Simulation summary

1. hexagonal-diamond Ge (space group P63/mmc), +1.5% shear strain between [0001] and [1-100]: LDA energy relative to the unstrained cell 0.616 meV/atom, shear stress 0.590 GPa
2. CuRh2O4 (space group Fd-3m): MACE-MPA-0 (machine-learned potential) energy of formation -0.8 eV per atom
3. HfZr4Zn (space group P4/mmm), biaxially strained by -1.5% in the (100) plane: PBEsol volume 20 Å³ per atom
4. NaBaCdAs (space group P4/nmm), same cell size and shape as NaBaCdSb: r2SCAN (remark: doubtful) density of states within about 0.2 eV of the Fermi level 0.562 states/eV per atom